According to HSE06, the Ge_N defect in GaN (charge +1, spin 1, about C3v symmetry, nucleus: Ga with 4 N at 1.92 to 1.96 Å, 4.98 Å from the atom with the most spin, mean of 6 alike) (remark: the isotropic part lacks core polarization) has a gallium-69 hyperfine parameter along the principal axis of weakest coupling of 6.10 MHz, an intermediate-magnitude principal value of the ⁶⁹Ga hyperfine tensor of 6.63 MHz and a principal value of A(⁶⁹Ga) with the greatest magnitude of 12.6 MHz.
At the optB88-vdW//rev-vdW-DF2 level, the loss of one F atom from adsorbed TiNF₃ to the N/Ti-terminated TiN(100) surface, leaving TiNF₂* and F* (remark: this method puts whole depositions too far uphill) shows a reaction energy E_rxn, non-interacting separate adsorbates of 0.62 eV.